First-principles data

formula & space group & theory & electronic density of states at the Fermi level N(E$_F$) [per eV per atom] \\
\hline
Ag$_2$(SO$_4$)F & C2, #5 & r²SCAN+rVV10 & 0.63 \\
Cu$_6$GeTaS$_8$ & P6$_3$mc, #186 & r²SCAN & 0.42 \\
WPd$_{14}$Cu & P4/mmm, #123 & r²SCAN & 0.84 \\
CeIn$_2$ & Imma, #74 & r²SCAN & 0.48 \\
Sc$_4$InC$_2$S & P$\bar{6}$m2, #187 & r²SCAN & 0.18 \\
Mg3Co2In7 & C2/c & r²SCAN & 0.35 \\
VWC & P3m1 & r²SCAN & 0.45 \\
Ca$_2$RhZn & Amm2, #38 & r²SCAN & 0.41 \\
Y$_4$As$_3$ & R$\bar{3}$m, #166 & r²SCAN+rVV10 & 0.44 \\
Y$_2$AuSn$_3$ & Fmmm, #69 & r²SCAN & 0.42 \\
LaZn$_2$Ga$_5$ & Immm, #71 & r²SCAN & 0.30 \\
Tm$_3$Sb & P4$_2$/n, #86 & r²SCAN+rVV10 & 0.78 \\
Bi$_4$SeS$_2$ & R$\bar{3}$m, #166 & r²SCAN+rVV10 & 0.11 \\
Rh3IrZn4 & P4/mmm & r²SCAN & 0.55 \\
Y$_2$ScMg & Imm2, #44 & r²SCAN & 1.10 \\
Np2Rh2In & P4/mbm & r²SCAN & 0.76 \\